compound	symmetry	case	theory	E_f [eV]
Ta2NiS6	-	neutral vacant S site (Va_S) (next to 1 Ni and 2 Ta) in a sheet, 27-atom cell, chemical potentials of the pure elements	r2SCAN	2.45
La2Zn2Al3	P21/m	neutral Zn vacancy, 28-atom cell, from the pure elements	PET-MAD-S 1.6 (machine-learned potential)	1.24